Simulation summary

[LAK on r2SCAN geometries] amorphous form of InGaZnO₄, O atom (bonded to 1 In, 2 Ga and 1 Zn at 1.83 to 2.45 Å), quenched structure 7, no defects (remark: such values missed their lab check; a learned potential made the glass; the sign means little, as η is near 1): quadrupole coupling C_Q of ¹⁷O = 4.09 MHz